DFT results

RuCo (space group Cmmm) by MACE-MPA-0 (machine-learned potential) -> volume 13.0 Å³ per atom